{"formula": "interstitial carbon near the 4H-SiC(112̄0)/SiO₂ interface", "case": "1.3 Å into the amorphous SiO2 from interface 2, bonded to 1 C + 1 H + 1 O + 1 Si at charge +2, bonded to 1 O + 2 Si at charge -2", "xc": "HISS", "remark": "one site in one model; includes a wider rearrangement of the stack; the defect moves or rebonds away from this site; the same calculation in HSE06 missed its lab check", "effective U for charge state 0 [eV]": 4.35, "effective U for charge state -1 [eV]": -0.60}
{"formula": "single In vacancy near where Al₂O₃ meets the As-terminated (001) face of In₀.₅Ga₀.₅As", "case": "2.3 Å into the In0.5Ga0.5As from interface 2, the lower As-terminated (001) face of In0.5Ga0.5As against Al2O3, at a site bonded to 4 As", "xc": "r2SCAN", "remark": "one site in one model; the defect moves or rebonds away from this site; includes a wider rearrangement of the stack; the same calculation in HSE06 missed its lab check", "effective U for charge state -1 [eV]": -0.20, "effective U for charge state -2 [eV]": 0.48}